Calculated properties

DFT-PBEsol gives trigonal Ag2 Co5 Cu1 (space group P3m1) a density of states within about 0.2 eV of the Fermi level of 0.817 states/eV per atom, a spin polarisation near the Fermi level of -59.17 % and a largest spin moment on one atom of 1.678 μB.
DFT-PBE gives tetragonal Al2 Rh1 Ti1 (space group I4/mmm) a density of states within about 0.2 eV of the Fermi level of 0.849 states/eV per atom, a mean Fermi velocity of 2.251 10⁵ m/s, a spin polarisation near the Fermi level of 78.94 % and a largest spin moment on one atom of 0.855 μB.
PBE+D3(BJ) gives hexagonal Se4 Ta1 V1 (space group P-6m2) (ε<sub>biax</sub> = -2% in the (0001) plane) a density of states within about 0.2 eV of the Fermi level of 0.597 states/eV per atom, a spin polarisation near the Fermi level of -12.90 %, a largest spin moment on one atom of 0.880 μB, an energy relative to the unstrained cell of 10.52 meV/atom and a mean in-plane stress, positive in tension of -4.129 GPa.
WC predicts that HfTi2VSi4 (space group Pmm2) (at 2 GPa) has a density of states within about 0.2 eV of the Fermi level of 0.549 states/eV per atom.
DFT-PBEsol gives monoclinic ordered NiSi<sub>0.25</sub>Ge<sub>0.75</sub> (space group Pm) (+2% [001] uniaxial strain) a density of states within about 0.2 eV of the Fermi level of 0.316 states/eV per atom, an energy relative to the unstrained cell of 1.872 meV/atom and a uniaxial stress, positive in tension of 2.564 GPa.
DFT-PBE gives trigonal In1 Nb1 S2 Se2 (space group P3m1) a density of states within about 0.2 eV of the Fermi level of 0.886 states/eV per atom.
DFT (LDA) gives B5N3P2 (space group R3m) (on the lattice of B5N3As2) a density of states within about 0.2 eV of the Fermi level of 0.036 states/eV per atom.
rev-vdW-DF2 predicts that hexagonal C1 Si1 (space group P-6m2) (atoms initially in the WC-type arrangement) has a density of states within about 0.2 eV of the Fermi level of 0.295 states/eV per atom, a mean Fermi velocity of 10.55 10⁵ m/s and an energy relative to the P-6m2 structure of 790.6 meV/atom.